{"formula": "single O₂ molecule on pristine unsupported hexagonal BL SiO₂", "case": "at the penetration transition state", "xc": "r2SCAN+rVV10", "pore dilation (average lateral displacement of the closest sheet atoms away from the guest species) [Å]": 0.03, "maximum displacement of the membrane atoms [Å]": 0.07, "deformation energy E_def of the sheet [eV]": 0.04, "total magnetic moment μ_tot (spin contribution) [μ_B]": 2}
{"formula": "one NH3 molecule on free-standing monolayer h-BN with a four-atom hole (one N and its three neighbours) whose 6 rim atoms are replaced by O", "case": "at the transition state for passing through", "xc": "r2SCAN+rVV10", "pore dilation (average lateral displacement of the closest sheet atoms away from the guest species) [Å]": 0.07, "maximum displacement of the membrane atoms [Å]": 0.63, "deformation energy E_def of the sheet [eV]": 0.31, "total magnetic moment μ_tot (spin contribution) [μ_B]": 0.00}